Computed values

Formula & Symmetry & Case & Functional & Calculated smallest direct gap [eV] & experiment \\
\hline
Mg2PCl & P3m1, No. 156 & (11-20)-oriented surface, slab thickness = 7.9 Å & HSE06@PBE & 2.290 & - \\
SrCaF4 & P4/mmm, No. 123 & - & PBE0@PBE & 9.984 & - \\
Ca2PI & R-3m & (11-20) surface, 8.6 Å film & DFT-r2SCAN & 1.889 & - \\
GaN & - & film, in (10-10) orientation,, ca. 8 Å thick, outermost gallium exchanged for indium & DFT-PBEsol & 0.289 & - \\
CdSnAs2 & R-3m, No. 166 & (11-20)-oriented surface, slab thickness = 4.0 Å & DFT (LDA) & 1.382 & bulk CdSnAs2 (chalcopyrite, I-42d): band gap = 0.26 eV (0 K) \\
In2Ga3P5 & Imm2 & - & PBE0@PBE & 2.277 & Ga0.6In0.4P (alloy, F-43m): optical gap = 1.85 eV (continuous film 3-3.5 nm thick on GaP(111), ion-implanted and annealed, light absorption edge extrapolation) \\
GeSiO4 & C2221, No. 20 & (110)-oriented surface, slab thickness = 15.2 Å & DFT-HSE06 & 5.859 & - \\
rock-salt NaI & - & (110)-oriented surface, slab thickness = 4.5 Å & DFT-r2SCAN & 4.187 & bulk NaI (Fm-3m): band gap = 5.9 eV \\